DFT results

According to B3LYP-D4/C-PCM, the oxidative attack of peroxyacetic acid on the Si-C bond of Si(OSiH3)(OH)2-CH3 (a low-k organosilicate cluster model) in aqueous solution (3 further explicit waters, etchant at 1 mol/L, multistep oxidation) (remark: this method missed its lab check; B3LYP-D4 and ωB97M-V disagree, so the saddle may be misplaced) has a Gibbs free energy increase at 25 °C between the two points that define the ωB97M-V barrier of 131.3 kJ mol⁻¹.
At the B3LYP-D4/C-PCM level, the aqueous cleavage of the Si-Ge bond of Si(OH)-Ge at a corner of a ten-atom cage cut from silicon and capped with H, as on a (111) face, with Si elsewhere (a cluster model of SiGe) by HF2⁻ (3 further explicit waters, etchant at 1 mol/L, associative path) (remark: this method missed its lab check; rough, as its top isn't a saddle; ωB97M-V's barriers for Ge and SiGe are far above those from measured etch rates) shows a Gibbs free energy increase at 25 °C between the two points that define the ωB97M-V barrier of 73.5 kJ mol⁻¹.
According to B3LYP-D4/C-PCM, the reaction of H2O2 with HfF3–OHf(OH)3 (model compound for HfO2) in water that cleaves the Hf–O linkage but not the reagent's O–O bond (3 further explicit waters, etchant at 1 mol/L, a path on which the metal first binds the new group) (remark: this method missed its lab check; the metal has fewer neighbors than in many solids, so may react far more easily than its film; the metal may hold too few waters; ωB97M-V's barriers on metals are below measured ones; forms with a further bridge, which can be much lower, were left out) has a Gibbs free energy increase at 25 °C between the two points that define the ωB97M-V barrier of 54.7 kJ mol⁻¹.
According to B3LYP-D4/C-PCM, the H3O⁺-assisted aqueous hydrolysis of the Ti-O bond in the Ti silicate cluster Ti(OSiH3)2(OH)-OSiH3 (3 further explicit waters, etchant at 1 mol/L, hydrolysis) (remark: this method missed its lab check; the metal has fewer neighbors than in many solids, so may react far more easily than its film; the metal may hold too few waters; ωB97M-V's barriers on metals are below measured ones; forms with a further bridge, which can be much lower, were left out) has a Gibbs free energy increase at 25 °C between the two points that define the ωB97M-V barrier of 45.9 kJ mol⁻¹.
At the B3LYP-D4/C-PCM level, the aqueous oxidation of the Si-Si bond of SiF3-SiF3 (a cluster model of silicon) by HO2⁻ (3 further explicit waters, etchant at 1 mol/L, multistep oxidation) (remark: this method missed its lab check) shows a Gibbs free energy increase at 25 °C between the two points that define the ωB97M-V barrier of 23.3 kJ mol⁻¹.
According to B3LYP-D4/C-PCM, the aqueous cleavage of the Si-P bond of SiH2(OH)-PH2 (a cluster model of phosphorus-doped silicon) by OH⁻ with N(CH3)4⁺ (3 further explicit waters, etchant at 1 mol/L, its parts already together, associative path) (remark: this method missed its lab check) has a Gibbs free energy increase at 25 °C between the two points that define the ωB97M-V barrier of 65.9 kJ mol⁻¹.
According to B3LYP-D4/C-PCM, the aqueous cleavage of the Si-O bond of SiF-O at a bridgehead of the cage Si(OSiH2O)3SiH (a cluster model of SiO2) by HF with H3O⁺ (3 further explicit waters, etchant at 1 mol/L, its parts already together, associative path) (remark: this method missed its lab check) has a Gibbs free energy increase at 25 °C between the two points that define the ωB97M-V barrier of 72.7 kJ mol⁻¹.
At the B3LYP-D4/C-PCM level, the Ti-O bond-breaking reaction in wet etching of Ti silicate by aqueous H3PO4 (cluster model Ti(OSiH3)2(OH)-OSiH3) (3 further explicit waters, etchant at 1 mol/L, a path on which the metal first binds the new group) (remark: this method missed its lab check; rough, as its top isn't a saddle; the metal has fewer neighbors than in many solids, so may react far more easily than its film; the metal may hold too few waters; ωB97M-V's barriers on metals are below measured ones; forms with a further bridge, which can be much lower, were left out) shows a Gibbs free energy increase at 25 °C between the two points that define the ωB97M-V barrier of 26.9 kJ mol⁻¹.
According to B3LYP-D4/C-PCM, the cleavage of the Ge–Si bond by HF in water for the Ge(SiH3)(OH)2-SiH3 cluster model of SiGe (2 further explicit waters, etchant at 1 mol/L, direct path with no adduct) (remark: this method missed its lab check; ωB97M-V's barriers for Ge and SiGe are far above those from measured etch rates) has a Gibbs free energy increase at 25 °C between the two points that define the ωB97M-V barrier of 173.8 kJ mol⁻¹.
According to B3LYP-D4/C-PCM, NH2O⁻ attack on SiH2(SiH3)-H (a cluster representing silicon) with Si–H cleavage in water (3 further explicit waters, etchant at 1 mol/L, associative path) (remark: this method missed its lab check) has a Gibbs free energy increase at 25 °C between the two points that define the ωB97M-V barrier of 77.4 kJ mol⁻¹.
According to B3LYP-D4/C-PCM, aqueous Si-N acid hydrolysis of SiF3-NHSiF3 (SiN cluster model) with H3O⁺ (3 further explicit waters, etchant at 1 mol/L, associative path) (remark: this method missed its lab check; probably too high, as the hydronium must stay beside the bond; ωB97M-V's Si-N barriers are far below those from measured etch rates) has a Gibbs free energy increase at 25 °C between the two points that define the ωB97M-V barrier of 44.1 kJ mol⁻¹.
At the B3LYP-D4/C-PCM level, the Y-O bond-breaking reaction in wet etching of Y silicate by aqueous HF (cluster model Y(OH)2(H2O)-OSi(OH)3) (3 further explicit waters, etchant at 1 mol/L, a path on which the metal first binds the new group) (remark: this method missed its lab check; the metal has fewer neighbors than in many solids, so may react far more easily than its film; the metal may hold too few waters; ωB97M-V's barriers on metals are below measured ones; forms with a further bridge, which can be much lower, were left out) shows a Gibbs free energy increase at 25 °C between the two points that define the ωB97M-V barrier of 35.2 kJ mol⁻¹.